compound & case & functional & remark & result \\
\hline
MgO (magnesia) & Au_Mg center, most stable configuration of each charge state & hybrid DFT (HSE06) & the spin is unsure; the supercell may bias an open shell's anisotropy; not checked against measurements & isotropic principal value of the elastic dipole (positive if it expands the crystal) (charge +1, Fermi level at the valence band top) 7.7 eV \\
amorphous In-Ga mixed oxide with a molar In-to-Ga ratio of 1:1 & In atom (bonded to 5 O at 2.09 to 2.31 Å), pristine structure from quench run 2 & LAK on r²SCAN geometries & such values missed their lab check, which had only other elements; a learned potential made the glass & quadrupole coupling C_Q of ¹¹⁵In -221 MHz \\
amorphous indium gallium zinc oxide with an atomic ratio of In:Ga:Zn = 2:1:2 & O atom (bonded to 2 In and 1 Ga at 1.86 to 2.08 Å), pristine structure from quench run 2 & DFT (r2SCAN) & such values missed their lab check; a learned potential made the glass & quadrupole coupling C_Q of ¹⁷O 5.99 MHz; field-gradient asymmetry η 0.61 \\
metathesis reaction CrO2Cl2 + BH3 → CrH(O)2Cl + BH2Cl in the gas phase & - & ωB97X-D3(BJ) & - & Cr-Cl distance (reacting bond in the first reactant) 2.11 Å; Cr-Cl Mayer bond order (reacting bond in the first reactant) 1.05; Hirshfeld charge on the Cr in the first reactant 0.70 e; B-H distance (reacting bond in the second reactant) 1.20 Å; B-H Mayer bond order (reacting bond in the second reactant) 0.98; Hirshfeld charge on the B in the second reactant 0.18 e \\